Calculated properties

one additional Cl atom incorporated in an amorphous Ta4N matrix, in one cell, at the highest saddle of the easiest endless path, with nearby atoms Ta 2.47, Ta 2.47, Ta 2.49, Ta 2.51, Ta 2.62, Ta 2.98 Å away; r²SCAN (remark: a learned potential made the glass; no mode is imaginary here, as the unstable one also moves the host); vibrational frequency of Cl in the fixed host (lowest of three modes): 87 cm⁻¹; vibrational frequency of Cl in the fixed host (middle of three modes): 248 cm⁻¹; vibrational frequency of Cl in the fixed host (highest of three modes): 314 cm⁻¹